model structure 3 for the SiO2-on-Si(001) system, O dangling bond (backed by one Si) with Cl in place of the O (charge 0; 5.5 Å into the amorphous SiO2 from the interface; nearest its centre are Cl at 0.0 Å, Si at 2.0 Å and O at 2.9 Å) in a stack / PBEsol on HSE06 geometries (remark: atoms' shifts narrowly missed their lab check; one small model of the interface) / initial-state contribution to the defect-induced Si 2p binding-energy shift of an atom 3.9 Å from the defect's center -0.20 eV / initial-state contribution to the defect-induced O 1s binding-energy shift of an atom 3.9 Å from the defect's center 0.00 eV / initial-state contribution to the defect-induced O 1s binding-energy shift of an atom 4.0 Å from the defect's center 0.05 eV
commensurately grown Si0.5Ge0.5 on the (001) surface of silicon, Si vacancy (charge 0; 7.7 Å into the Si0.5Ge0.5 from the interface; nearest its centre are Ge at 2.0 Å, Si at 2.1 Å and Si at 2.1 Å) in a stack / PBEsol on HSE06 geometries (remark: atoms' shifts narrowly missed their lab check; one small model of the interface) / initial-state contribution to the defect-induced Si 2p binding-energy shift of an atom 3.8 Å from the defect's center -0.04 eV / defect-induced Ge 2p core-level binding energy shift (initial-state approximation, mean of 2 atoms at 3.9 Å from the defect centre) -0.08 eV / defect-induced Si 2p core-level binding energy shift (initial-state approximation, mean of 4 atoms at 3.9 Å from the defect centre) -0.09 eV / initial-state contribution to the defect-induced Si 2p binding-energy shift of an atom 4.0 Å from the defect's center -0.11 eV / initial-state contribution to the defect-induced Ge 2p binding-energy shift of an atom 4.4 Å from the defect's center -0.01 eV